Simulation summary

Formula & System & Method & Remark & ⁷¹Ga quadrupolar coupling constant C_Q [MHz] & EFG asymmetry parameter η \\
\hline
amorphous InGaZnO4 of low density (4.75 g/cm³) & Ga atom (bonded to 4 O; 3.63 Å from the defect) at an O vacancy (charge +2; the missing O was bonded to 2 In and 1 Ga; nearest metals Ga at 1.7 Å, In at 2.5 Å, In at 2.7 Å, Zn at 3.1 Å and In at 3.4 Å) & r²SCAN & such values missed their lab check; a learned potential made the glass & -28.2 & 0.23 \\